crystal & system & functional & remark & reaction barrier measured from the adsorbed reactant [eV] & transition-state energy relative to the gas-phase reactant [eV] \\
\hline
Rh(CH2CHCH2)(CO)2* → Rh(CH2CHCH2)(CO)* + CO* on Rh(211) precovered with 11.2 H atoms/nm² & cell cross-section 1.07 nm^2 & optB88-vdW//rev-vdW-DF2 & the same calculation in rev-vdW-DF2 missed its lab check on clean surfaces' barriers & 0.21 & -2.90 \\